Simulation summary

Q: What does r²SCAN give for the (100) facet of Zr$_3$Rh$_4$Ga$_8$ (space group Fm$\bar{3}$m, #225)?
A: The specific surface energy is 1.60 J m-2.

Task: estimate the r²SCAN result for the (310) facet of half-Heusler CePtBi.
Answer: specific surface energy 0.97 J m-2

Q: What does r2SCAN+U give for the (110) surface of Mg2FeF6 (space group P42/mnm)?
A: The specific surface energy is 0.72 J m-2.

Q: What does r²SCAN give for the (112) surface of LiMg6ScO8 (space group P4/mmm)?
A: The specific surface energy is 2.75 J m-2.

Task: estimate the r2SCAN+rVV10 result for the (130) facet of AgGaGe$_2$Se$_6$ (space group Cc, #9).
Answer: specific surface energy 0.40 J m-2

Q: What does r²SCAN give for the (100) facet of ScNi$_2$ (space group Fd$\bar{3}$m, #227) (no spin)?
A: The specific surface energy is 2.04 J m-2.

Task: estimate the PBEsol result for the (10$\bar{1}$3) facet of ScAuGe (space group P6$_3$mc, #186).
Answer: specific surface energy 1.37 J m-2

Q: What does r²SCAN give for the (01$\bar{1}$2) facet of ordered MgTe$_{0.25}$Se$_{0.75}$ (space group R$\bar{3}$m, #166)?
A: The specific surface energy is 0.49 J m-2.

Q: What does r²SCAN give for the (112) facet of TiNbAs (space group Pnma, #62)?
A: The specific surface energy is 1.81 J m-2.

Q: What does r²SCAN give for the (114) facet of Ca$_3$Au$_2$Bi$_2$ (space group Immm, #71)?
A: The specific surface energy is 0.49 J m-2.

Task: estimate the r2SCAN+rVV10 result for the (11$\bar{1}$) facet of Cs$_3$SnTe$_3$ (space group C2/c, #15).
Answer: specific surface energy 0.26 J m-2

Q: What does r²SCAN give for the (12$\bar{3}$0) facet of Nb$_3$Te$_4$ (space group P6$_3$/m, #176)?
A: The specific surface energy is 0.59 J m-2.

Q: What does r2SCAN+rVV10 give for the (103) facet of scheelite-type ZrGeO$_4$?
A: The specific surface energy is 1.78 J m-2.

Q: What does r²SCAN give for the (101) facet of UCoGe (space group Pnma, #62)?
A: The specific surface energy is 1.29 J m-2.

Q: What does r²SCAN give for the (10-11) surface of Zn18W17MoN36 (space group P-6m2) (remark: may be polar)?
A: The specific surface energy is 2.28 J m-2.

Task: estimate the r2SCAN+rVV10 result for the (001) facet of V$_5$Ge$_3$ (space group I4/mcm, #140).
Answer: specific surface energy 2.10 J m-2

Task: estimate the r²SCAN result for the (101) facet of YRuIn$_5$ (space group P4/mmm, #123).
Answer: specific surface energy 1.06 J m-2

Task: estimate the r²SCAN result for the (130) facet of Pt$_2$PdSi (space group Cmcm, #63).
Answer: specific surface energy 1.52 J m-2

Q: What does r2SCAN+rVV10 give for the (20$\bar{1}$) facet of K$_5$Bi$_4$ (space group C2/m, #12) (remark: perhaps lowered by a distortion)?
A: The specific surface energy is 0.26 J m-2.

Task: estimate the r2SCAN+rVV10 result for the (201) facet of Hf$_3$ZrO (space group Cm, #8).
Answer: specific surface energy 2.29 J m-2

Q: What does r2SCAN+rVV10 give for the (10$\bar{1}$3) facet of EuZnGe (space group P6$_3$/mmc, #194)?
A: The specific surface energy is 1.21 J m-2.

Q: What does r²SCAN give for the (111) surface of Mn3Ge5Br16 (space group C2/m) (remark: perhaps lowered by a distortion)?
A: The specific surface energy is 0.08 J m-2.

Q: What does r²SCAN give for the (221) surface of Sm3GaS6 (space group Cmc21)?
A: The specific surface energy is 0.60 J m-2.

Task: estimate the r²SCAN result for the (001) facet of NaAcS$_2$ (space group I4$_1$/amd, #141).
Answer: specific surface energy 0.43 J m-2